| formula | case | method | result |
|---|---|---|---|
| gas-phase reaction GeCl2F2 + HF → GeClF3 + HCl | - | ωB97X-D3(BJ) | new Ge–F bond length in the first product 1.70 angstrom; Mayer bond order of the new Ge-F bond in the first product 1.05; q_Hirshfeld(Ge) in product 1 0.67 e; length of the new hydrogen–chlorine bond in the second reaction product 1.28 angstrom; MBO(H–Cl) for the new bond in the second product 0.99 |
| second transition state in the aqueous cleavage of the Ge-F bond of Ge(OH)3-F by HF | 3 further explicit waters, etchant at 1 mol/L, associative path; at this point: Ge-F breaks and H transfer | B3LYP-D4/C-PCM | d(Ge–F) for the bond to the leaving group 2.563 angstrom; magnitude of the imaginary vibrational frequency 80 cm⁻¹ |